zinc-blende GeSi (space group F-43m), Ta on Ge's site, ordered model, charge -1, 2 unpaired electrons by HSE06 hybrid DFT (remark: from a small supercell, whose images affect the defect strongly) => direction-independent on-site spring constant k of tantalum 16.0 eV/Å²
3C-SiC (space group F-43m), interstitial Ta, charge +3 by HSE06 hybrid DFT (remark: from a small supercell, whose images affect the defect strongly; rough, as a distortion around the defect is nearly unstable) => smallest eigenvalue of the on-site force-constant matrix of Ta 26.7 eV/Å², intermediate principal value of the onsite force-constant tensor Φii of the tantalum atom 43.0 eV/Å², Ta self-force constant along the stiffest principal axis 54.0 eV/Å²